gas-phase GaHCl fragmenting into GaCl and atomic hydrogen | ωB97M-V//ωB97X-D3(BJ) (remark: not checked against measurements) | bond dissociation energy at 0 K 0.92 eV
the gas-phase dissociation NiPr2 → NiPr + iPr, parent molecule: diisopropylaminyl radical | ωB97M-V//ωB97X-D3(BJ) (remark: not checked against measurements) | bond dissociation energy at 0 K 3.07 eV
gas-phase dissociation PtHMe3 → PtMe3 + H | B2GP-PLYP-D3(BJ)//ωB97X-D3(BJ) (remark: not checked against measurements) | bond dissociation energy at 0 K 2.31 eV
gas-phase dissociation InH3(py) → InH3 + pyridine, py: pyridine | PBE0-D3(BJ)//ωB97X-D3(BJ) (remark: not checked against measurements) | bond dissociation energy at 0 K 0.81 eV
gas-phase IrClBr₃ fragmenting into IrClBr₂ and atomic bromine | CCSD(T)//ωB97X-D3(BJ) (remark: not checked against measurements; a ground state's spin is unsure) | bond dissociation energy at 0 K 1.72 eV
AuCl(CO)(g) dissociating to AuCl(g) and CO(g) | r2SCAN-D4//ωB97X-D3(BJ) (remark: not checked against measurements) | bond dissociation energy at 0 K 2.73 eV
the gas-phase dissociation MoCl3(NCMe)2 → MoCl2(NCMe)2 + Cl, NCMe: acetonitrile | PBE0-D3(BJ)//ωB97X-D3(BJ) (remark: not checked against measurements) | bond dissociation energy at 0 K 3.40 eV
gas-phase dissociation PHEt → PEt + H | PBE0-D3(BJ)//ωB97X-D3(BJ) (remark: not checked against measurements) | bond dissociation energy at 0 K 3.13 eV